First-principles data

| compound | system | theory | result |
|---|---|---|---|
| Me-amd adsorbed on Ni/Si-terminated NiSi(010) (axes b < a < c) | Me-amd: N,N'-dimethylacetamidinate | rev-vdW-DF2 | shortest adsorbate-to-substrate N–Si bond distance 1.85 Å; longest C-N bond length in the adsorbate 1.47 Å; carbon–carbon bond length in the adsorbate 1.51 Å |
| N₂H₄ on the bare CoSi₂(111) surface, terminated by a complete Si-Co-Si trilayer | molecular adsorption, coverage 0.91 nm⁻² | r2SCAN+rVV10 | shortest N(adsorbate)-Si(surface) bond length 1.93 Å; largest N-N bond length change upon adsorption 0.023 Å; largest N-H bond length change, adsorbed minus free molecule 0.012 Å |
| surface-bound CH₃N on silicon-terminated NiSi₂(111) | - | rev-vdW-DF2 | shortest adsorbate-to-substrate N–Si bond distance 1.88 Å; shortest adsorbate-to-substrate N–Ni bond distance 2.11 Å; length of the C–H bond in the adsorbed state 1.10 Å; length of the C–N bond in the adsorbed state 1.48 Å |
| SiF₃N(CH₃)₂ on Si-terminated tetragonal MoSi₂(112) | - | rev-vdW-DF2 | shortest adsorbate-to-substrate N–Si bond distance 2.14 Å; length of the C–N bond in the adsorbed state 1.50 Å; length of the N–Si bond in the adsorbed state 1.77 Å; longest Si-F bond length in the adsorbate 1.59 Å |